formula	case	method	remark	relative energy of the reversed state (initial state = 0, dopants not redistributed) [meV per formula unit]	spontaneous polarisation along c, taken as half the switched charge [μC/cm2]
polar o-Hf₀.₅Zr₀.₅O₂ co-doped with cation-site La (6.25%) and anion-site H (3.12%)	zero external stress, one special quasi-random Hf₁₅Zr₁₅La₂O₆₂H₂ cell, domain-wall-free switching with interchange of the spacer and polar layers	DFT (LDA)	not checked against measurements	35.2	52.8
polar orthorhombic HfO₂ (No. 29) with 3.12% of the anions replaced by N and 1.56% of the O sites vacant to balance charge	Hf₃₂O₆₁N₂ supercell of a (111) film at +2% biaxial strain, uniform switching path where polar and spacer layers trade places in function	DFT (LDA)	not checked against measurements	28.6	49.1
Pca2₁ HfO₂ with Sc on 3.12% and P on 3.12% of the cation sites	zero external stress, one special quasi-random Hf₃₀ScPO₆₄ cell, domain-wall-free switching with interchange of the spacer and polar layers	DFT (r2SCAN)	not checked against measurements	-3.7	46.6
polar orthorhombic (Pca21) Hf₀.₅Zr₀.₅O₂ with Sr on 3.12% of the cation sites and compensating vacancies on 1.56% of the O sites	(001) film, +2% biaxial strain, Zr₁₆Hf₁₅SrO₆₃ SQS cell, homogeneous polarization switching via the tetragonal phase	DFT (r2SCAN)	not checked against measurements; the tetragonal structure is no minimum here, so the path may pass by others	20.7	38.5